Calculated properties

We ran scalar-relativistic r2SCAN on an isolated neutral S–Y atom pair (lowest electronic state found, unrestricted calculation) and found that its ⟨S²⟩ at 0.5 Å is 0.75, its ⟨S²⟩ at 0.6 Å is 0.75, its ⟨S²⟩ at 0.7 Å is 0.75, its ⟨S²⟩ at 0.8 Å is 0.75, its ⟨S²⟩ at 0.9 Å is 0.75 and its ⟨S²⟩ at 1 Å is 3.75.
We ran harmonic transition-state theory on rev-vdW-DF2 on the reaction MoO(CH3)F3* + H* → MoOF3* + CH4* on Mo(110) (remark: this method missed its lab check on barriers; only an estimate, as no saddle converged) and found that its log10 of the forward rate constant in site⁻¹ s⁻¹ at 200 °C and unit coverages is 1.6, its log10 of the forward rate constant in site⁻¹ s⁻¹ at 300 °C and unit coverages is 3.9, its log10 of the forward rate constant in site⁻¹ s⁻¹ at 400 °C and unit coverages is 5.5 and its log₁₀(k_−1/s⁻¹), reverse step, per site with θ = 1 for each reacting adsorbate, T = 300 °C is 1.7.
When an O atom (bonded to 2 In and 1 Ga; 2.80 Å from the defect) at an O vacancy holding two H (charge 0; as two H on metals; the missing O was bonded to 1 In, 1 Ga and 1 Zn; nearest metals Ga at 1.7 Å, Zn at 1.8 Å, In at 2.7 Å, Zn at 2.8 Å and In at 3.5 Å) in low-density non-crystalline InGaZnO4 (mass density 5.24 g/cm³) is calculated with LAK on r2SCAN geometries (remark: such values missed their lab check; a learned potential made the glass), the C_Q(¹⁷O) is 4.73 MHz.
We ran r2SCAN+rVV10 on SiMe3(NMe2) adsorbed on fluorinated β-Ga2O3(010), with 2.9 terminal F and 8.7 bridging F per nm² (adsorbed as the whole molecule, 0.73 per square nanometre) (remark: not checked against measurements; the surface is metastable, as it has a lower form) and found that its Ead (negative values indicate attraction to the surface) is -1.85 eV.
When gaseous GeCl3Br (name: bromotrichlorogermane) is calculated with CCSD(T)//ωB97X-D3(BJ), the first vertical ionization energy is 11.41 eV.
We ran HSE06 ΔSCF on r2SCAN+rVV10 geometries on a C atom (in C2H6N; bonded to 3 H and N; C-N 1.45 Å) of reacted SiMe2(NMe2)2 (split into C4H12NSi (on Hf and O) and C2H6N (on Hf)) on clean monoclinic HfO2(-111) surface (adsorbed at an areal density of 0.76/nm²) (remark: its lab check passed, but had no case like this; other products may be lower) and found that its C 1s core-electron binding energy (CEBE) from the adsorbate-free substrate's vacuum level on a scale anchored to one measured line is 290.44 eV.
We ran DD-PBE0 on HSE06 geometries on vanadium (V, which isn't a vacancy) on Si's site in diamond cubic Si (space group Fd-3m) (charge 0, spin 1/2, about D2d symmetry, nucleus: V with 4 Si at 2.45 to 2.46 Å, part of the defect and with the most spin) (remark: transition-metal guests' couplings missed their lab check; the ground state is unsure; sensitive to the k-mesh; the orbital term is left out, and may be large) and found that its isotropic part of the ⁵¹V A tensor is -28.3 MHz and its A_dip(⁵¹V) (A∥ = A_iso + 2A_dip) is -73.1 MHz.
We ran ωB97M-V//ωB97X-D3(BJ) on the dissociative (e,2e) reaction of gas-phase WClBr4 leading to neutral WBr4 and the Cl⁺ ion (remark: not checked against measurements) and found that its thermochemical threshold at 0 K is 15.53 eV.
We ran scalar-relativistic r2SCAN on an isolated neutral Y–Tl atom pair (lowest electronic state located, positive if the negative end points away from Tl) and found that its net electric dipole at a pair distance of 2.4 Å is -1.19 D and its net electric dipole at a pair distance of 2.6 Å is -1.39 D.
When Cu_Al at the Σ3 (111)[1-10] STGB in CsCl-type IrAl (replacing Al at the most compressed boundary site, coverage of one solute atom per 0.62 nm²) is calculated with r²SCAN (remark: not checked against measurements), the solute segregation energy, referenced to a substitutional site in bulk IrAl (negative values favour segregation) is 0.94 eV.
We ran rev-vdW-DF2 on F migration toward the Si-terminated (111) face of CoSi2 from below (2.0 × 10¹⁴ F atoms/cm², migration from the most favorable site 2.58–5.16 Å deep to the most favorable one no deeper than 2.58 Å) (remark: not checked against measurements; the thin clean slab is slightly more stable with its upper planes slid) and found that its overall activation energy (no ZPE) is 0.46 eV, its change in the energy barrier on including zero-point energy is -0.01 eV and its preexponential factor A at 300 °C is 4.6e+12 s⁻¹.
We ran HSE06 on r2SCAN geometries on a Zn atom (bonded to 4 O; 3.46 Å from the defect) at an O vacancy (charge 0; the missing O was bonded to 1 In, 1 Ga and 2 Zn; nearest metals Ga at 1.7 Å, Zn at 1.7 Å, In at 1.8 Å, Zn at 2.3 Å and In at 3.4 Å) in amorphous 1:1:2 indium-gallium-zinc oxide (remark: such values missed their lab check; a learned potential made the glass) and found that its ⁶⁷Zn quadrupole coupling constant (C_Q) is 30.1 MHz.
We ran r2SCAN+rVV10 on the reaction O-W(NtBu)2(NMe2)* + H2O → O-W(NtBu)2(OH)* + HNMe2 (co-reactant's ligand exchange; following O-H* + W(NtBu)2(NMe2)2 → O-W(NtBu)2(NMe2)* + HNMe2; the grafted W is bonded to one O of the surface) on α-cristobalite SiO2(101) with 4.9 single Si-OH groups per nm² (1.63 nm² surface cell) and found that its R(W-O) in the transition-state geometry, new bond is 2.53 Å, its R(H-O) in the transition-state geometry, new bond is 1.56 Å, its R(H-N) in the transition-state geometry, new bond is 1.33 Å, its TS bond length of the shorter of the two O–H bonds that are cleaved is 1.01 Å, its transition-state interatomic distance of the O–H bond broken in the reaction, larger of two values is 1.18 Å and its TS bond length of the W–N bond that is cleaved is 2.09 Å.
We ran B2GP-PLYP-D3(BJ)//ωB97X-D3(BJ) on the gas-phase dissociative ionization e⁻ + SiOF → SiO + F⁺ + 2 e⁻ (remark: not checked against measurements) and found that its thermochemical threshold at 0 K is 20.95 eV.
When TiNiSi-type SnPtLa (space group No. 62) (structure optimized with r2SCAN, axes chosen so that c > a > b) is calculated with HSE, the ballistic-limit conductance per cross-sectional area, current crossing the (001) plane is 0.275 ×10¹⁵ S/m², the ballistic-limit conductance per cross-sectional area, current crossing the (100) plane is 0.269 ×10¹⁵ S/m², the ballistic-limit conductance per cross-sectional area, current crossing the (010) plane is 0.484 ×10¹⁵ S/m², the ballistic-limit conductance per cross-sectional area, current crossing the (110) plane is 0.430 ×10¹⁵ S/m², the ballistic-limit conductance per cross-sectional area, current crossing the (101) plane is 0.279 ×10¹⁵ S/m² and the ballistic-limit conductance per cross-sectional area, current crossing the (011) plane is 0.449 ×10¹⁵ S/m².
We ran ωB97M-V/C-PCM//B3LYP-D4 on the aqueous cleavage of the Si-O bond of Si(OH)2F-OSiH3 (a cluster model of SiO2) by water (helped by NH4⁺) (extra explicit waters: 3, etchant: 1 M, mechanism: associative) (remark: this method missed its lab check) and found that its free energy of activation ΔG_act (25 °C, max. rise from reactants or any prior minimum) is 67.6 kJ mol⁻¹ and its base-10 logarithm of the per-bond Eyring rate in s⁻¹ at 25 °C and an etchant concentration of 1 mol L⁻¹ is 1.0.